HfOs in Pm-3m
functional: DFT (r2SCAN)
states at Fermi level with spin-orbit coupling: 0.12 per eV per atom
cohesive energy with spin-orbit coupling: 7.69 eV/atom

AuSiP in R3m, (112̄0) slab, outermost layer AuSiP, subsurface AuSiP, from the bulk band edges
functional: hybrid DFT (HSE06)
electron affinity: 4.72 eV

Ti₂RhIrAs₂ in Pm, Se_{As}, lattice site 1a (0.37 0 0.12), growth environment most favourable for its incorporation
functional: r²SCAN with HSE06 band edges
remark: further charges may be stable
formation energy with Fermi level at valence band top (charge +1): 0.30 eV
formation energy with Fermi level at valence band top (charge 0): 2.02 eV

calcium metagermanate in P1̄, Cl_{O}, on the 2i (0.09, 0.1, 0.1) site
functional: hybrid DFT (HSE06)
transition level above valence band (+1/-1): 3.69 eV
transition level below conduction band (+1/-1): 1.53 eV